Computed values

crystal	method	remark	log10 of the upper-bound first-order rate constant (s⁻¹) in the high-pressure limit at 200 °C	log10 of the upper-bound first-order rate constant (s⁻¹) in the high-pressure limit at 300 °C	log10 of the upper-bound first-order rate constant (s⁻¹) in the high-pressure limit at 400 °C
gas-phase reaction SiMe2(OH)2 → SiMe2(OH) + OH	a collision-limit estimate on ωB97M(2)//PBE0-D3(BJ)	not checked against measurements	-43.5	-32.6	-25.0
the gas-phase reaction Ge2H6 → GeH2(GeH3) + H	a collision-limit estimate on r²SCAN-D4//PBE0-D3(BJ)	not checked against measurements	-19.2	-12.8	-8.2
gas-phase reaction SeMe(CF3) → SeMe + CF3	a collision-limit estimate on ωB97M(2)//PBE0-D3(BJ)	not checked against measurements	-11.9	-6.6	-2.9
the gas-phase reaction TeMe(NiPr2) → TeMe + NiPr2	a collision-limit estimate on ωB97M-V//PBE0-D3(BJ)	not checked against measurements; spin-orbit coupling is treated only roughly	1.3	4.4	6.6